{"formula": "orthorhombic CoNi2CuAl4", "sg": "Pmmm", "xc": "vdW-DF-C09", "electronic density of states near the Fermi level (within about 0.2 eV) [states/eV per atom]": 0.479}
{"formula": "L12 PtPd3", "xc": "WC", "electronic density of states near the Fermi level (within about 0.2 eV) [states/eV per atom]": 1.958, "mean magnitude of the group velocity on the Fermi surface [10⁵ m/s]": 2.769}